First-principles data

Calculations on tantalum on the niobium site ($\mathrm{Ta_{Nb}}$) (site 1 of 2) in ZrNb$_{2}$MoS$_{8}$ (P3m1) (on 1 of 6 sublattice sites) with r²SCAN+rVV10 (remark: doubtful: the cells may be in different spin or electronic states, so their differences needn't come from the stated change) yield a density of states within about 0.4 eV of the Fermi level of 0.299 states/eV per atom, a net spin moment of the cell of 0.082 μB and a largest spin moment on one atom of 0.609 μB.
Calculations on the YScAuAg (110) surface (P4mm) (film thickness 7.3 Å) with TM yield a work function of 3.44 eV.
With OFR2, we obtain for LiLuF4 (I41/a) (remark: doubtful: it includes the strain energy of another functional's geometry) an energy of formation of -3.71 eV per atom.
With DFT-HSE06, we obtain for Co4P4Te3Se (Pc) a density of 7.023 g/cm³, a mean distance to the nearest neighbour of 2.302 Å, a lattice constant a of 5.750 Å, a lattice constant b of 5.857 Å, a lattice constant c of 11.53 Å and a β of the conventional cell of 90.20 °.
With DFT (LDA), we obtain for the (001) surface of PtNi2B (Cmcm) (10.5 Å film) a work function of 4.27 eV.
With DFT-HSE06, we obtain for a neutral Mg-on-Al antisite (site 1 of 3) in Mg5Al9 (R-3m) (56-atom cell) a density of states within about 0.4 eV of the Fermi level of 0.363 states/eV per atom.
With DFT-PBEsol, we obtain for ordered Zn$_{0.5}$Hg$_{0.5}$GeP$_{1.5}$As$_{0.5}$ (P1) an energy of formation of -0.09 eV per atom.
Calculations on Ba2YTaO6 (I4/m) with DFT-HSE06 yield a volume of 15.0 Å³ per atom.
With DFT-HSE06, we obtain for Ta$_{4}$ZnGaC$_{2}$ (P$\bar{6}$m2) a density of states within about 0.2 eV of the Fermi level of 0.291 states/eV per atom.
With mBEEF, we obtain for the IrIn$_{2}$BiO$_{8}$ (010) surface (Cmmm) (film thickness 10.4 Å) (remark: not the ground state) a work function of 6.62 eV.
Calculations on ordered PdIn$_{0.5}$Al$_{0.5}$ (P4/mmm) with PET-OMat-S (machine-learned potential) yield a volume of 16.3 Å³ per atom.
Calculations on Nb2ZnAl3 (P63/mmc) with PET-MAD-S 1.6 (machine-learned potential) yield a shear modulus (Hill average) of 98.94 GPa, a Young's modulus (Hill average) of 240.4 GPa, an elastic constant C11 of 270.7 GPa, an elastic constant C12 of 60.38 GPa, an elastic constant C13 of 78.14 GPa and an elastic constant C33 of 291.8 GPa.
With DFT-PBEsol, we obtain for Cl substituting for F (site 3 of 3) in CaVF5 (C2/c) (1 in 20) a net spin moment of the cell of 8 μB and a largest spin moment on one atom of 1.620 μB.
With r²SCAN+D3(BJ), we obtain for a neutral tellurium-site vacancy ($\mathrm{V_{Te}}$) (next to 1 Hf and 2 Zr) in ordered Hf$_{0.75}$Zr$_{0.25}$S$_{1.25}$Te$_{0.75}$ (Pm) (24-atom supercell, elemental reference states) a defect formation energy of 2.88 eV.
With TASK, we obtain for a sheet of ThOI2 (R3m) (4 layers) an electron affinity of 3.60 eV.
With PBEsol+DMFT, we obtain for the palladium(II) selenide (101) surface (P4$_{2}$/mmc) (film thickness 6.3 Å) a largest lasting moment of a d shell in the paramagnet of 0.026 μB and a largest instantaneous moment of a d shell of 0.861 μB.
Calculations on magnesium germanium phosphide (Fdd2) with DFT-PBEsol yield a volume of 21.9 Å³ per atom.
With DFT-HSE06, we obtain for germanium on the lead site ($\mathrm{Ge_{Pb}}$) (site 5 of 6) in Pb$_{6}$S$_{2}$Se$_{3}$Te (Pm) (on 1 of 12 sublattice sites) a computed widest gap near the Fermi level of 1.008 eV and a computed gap between filled and empty levels of 1.008 eV.
Calculations on the RhPd$_{5}$ (010) surface (Cmmm) (film thickness 5.8 Å) with DFT-r2SCAN yield a mean distance to the nearest neighbour of 2.713 Å, a distance between the film's outermost nuclei of 3.793 Å and a shortest distance between two atoms of 2.713 Å.
Calculations on Zr$_{6}$FeGaSn (P$\bar{6}$) with DFT-r2SCAN (remark: doubtful: the average over energy may be far from the value at the Fermi level itself, and can even change the other way) yield a density of states within about 0.4 eV of the Fermi level of 0.980 states/eV per atom.
With DFT-HSE06, we obtain for a neutral calcium-on-barium antisite ($\mathrm{Ca_{Ba}}$) in BaSrCa$_{2}$Pt (P4/mmm) (30 atoms per supercell) a density of states within about 0.4 eV of the Fermi level of 0.629 states/eV per atom.
With r²SCAN+rVV10, we obtain for cadmium on the tantalum site ($\mathrm{Cd_{Ta}}$) in D022 TaPd$_{3}$ (I4/mmm) (on 1 of 9 sublattice sites) (remark: doubtful: it includes the strain energy of another functional's geometry) a substitution energy of 0.67 eV.
With OFR2, we obtain for a neutral vanadium-on-titanium antisite in TiV$_{2}$Sn (P4$_{2}$/mmc) (32-atom supercell, elemental reference states) (remark: doubtful: it includes the strain energy of another functional's geometry) a defect formation energy of 0.11 eV.
With MACE-MPA-0 (machine-learned potential), we obtain for Sr$_{2}$La$_{4}$Sn$_{3}$O$_{2}$ (I4/mmm) a bulk modulus of 48 GPa.
With DFT-r2SCAN, we obtain for indium on the germanium site ($\mathrm{In_{Ge}}$) in hafnium germanate (I4$_{1}$/amd) (on 1 of 8 sublattice sites) a computed widest gap near the Fermi level of 4.618 eV and a computed gap between filled and empty levels of 0.000 eV.
With DFT-r2SCAN, we obtain for the NiSnSb (0001) surface (R$\bar{3}$m) (film thickness 7.0 Å) a surface energy of 0.36 J/m².
Calculations on a freestanding sheet of 1T-vanadium(II) bromide (N = 2 layers) with MS0 (remark: not the ground state) yield an electron affinity of 2.63 eV.
Calculations on the (100) surface of phi-AgIn2 (I4/mcm) (10.2 Å film) with BEEF-vdW yield a work function of 4.06 eV.
With DFT-HSE06, we obtain for scandium on the hafnium site ($\mathrm{Sc_{Hf}}$) in half-Heusler HfRhAs (on 1 of 8 sublattice sites) a computed widest gap near the Fermi level of 0.950 eV and a computed gap between filled and empty levels of 0.000 eV.
Calculations on the Pb$_{2}$SnSSe$_{2}$ (11$\bar{2}$0) surface (P$\bar{3}$m1) (film thickness 8.5 Å) with DFT-PBEsol yield a surface energy of 0.34 J/m².
With DFT-r2SCAN, we obtain for the Pt$_{5}$Pd$_{4}$ (001) surface (Immm) (film thickness 17.5 Å) a surface energy of 1.95 J/m².
With DFT-r2SCAN, we obtain for BaMn2Sn2 (I4/mmm) a density of states within about 0.4 eV of the Fermi level of 0.303 states/eV per atom and a largest spin moment on one atom of 4.261 μB.